When a neutral vacancy on the C sublattice in TaNbCN [R3m] (28-atom supercell, referenced to the pure elements) is calculated with PET-OMat-S (machine-learned potential), the formation energy E_f is 0.86 eV.
When BaCaF₄ (112̄0) [R3̄m] (6.2 Å slab) is calculated with PBE0@PBE, the theoretical band gap is 7.95 eV.
Experimentally, FeCo (Pm-3m) has a saturation moment per atom of 2.4 μB (nearly complete atomic order). We ran WC on B2 FeCo [Pm3̄m] and found that its net magnetic moment μ is 2.22 μB per atom.
When SiO2 (phase not stated) is measured, the electron affinity is 0.9 eV. We ran TPSS on the (0001) surface of alpha-quartz SiO2 [P3221] (7.3 Å film) and found that its E_vac − E_CBM is 4.50 eV.
We ran DFT (PBEsol) on a neutral Sb vacancy (8-fold site) in Hf2GaSb3 [P-4m2] (24-atom cell) and found that its mean outward relaxation of the nearest neighbours around the defect is -0.084 Å and its largest displacement of a host atom is 0.204 Å.
We ran DFT (PBEsol) on Fe₄Ni (010) [Fmmm] (5.9 Å slab) and found that its average distance from each atom to its closest neighbor is 2.403 Å, its vertical distance between the film's topmost and bottommost nuclei is 3.953 Å and its smallest interatomic separation is 2.358 Å.
When CdHg₄S₅ [Imm2] is calculated with DFT (PBEsol), the cell volume per atom is 25.4 Å3/atom.
When Ta3NbSi4C8 [I-4m2] is calculated with PET-OMat-S (machine-learned potential), the arithmetic mean of the Voigt and Reuss shear moduli is 50.92 GPa, the isotropic Young's modulus in the Voigt–Reuss–Hill (VRH) scheme is 140.0 GPa, the maximum zone-centre vibrational frequency of the computational cell is 710.3 cm^-1 and the ΔH_mix relative to NbSiC₂ (P4̄m2) and TaSiC₂ (P4̄m2) is 0.758 meV/atom.
When La₃YAl₈ [P4̄m2] is calculated with DFT (PBE), the cell volume per atom is 22.0 Å3/atom.
When a neutral vacancy on the P sublattice in Al₃GaP₄ [P4̄3m] (32-atom supercell) is calculated with DFT (r2SCAN), the total spin magnetic moment of the cell is 0.998 μB and the largest on-site spin moment is 0.175 μB.
We ran DFT (PBEsol) on TaNbAsP [Imm2] and found that its mean density of states in a window of roughly ±0.2 eV centred on EF is 0.153 states/eV per atom and its mean magnitude of the group velocity on the Fermi surface is 3.474 10⁵ m/s.
We ran DFT (PBE) on a neutral H interstitial defect in YTiGe [P4/nmm] (24-atom supercell, referenced to the pure elements) (remark: doubtful: it includes the strain energy of another functional's geometry) and found that its formation energy E_f is -0.74 eV.